First-principles data

| Formula | Space group | Functional | Average distance between Rb and its 9 nearest neighbours [Å] |
|---|---|---|---|
| CsRbCaH4 | Cmcm | hybrid DFT (HSE06) | 3.178 |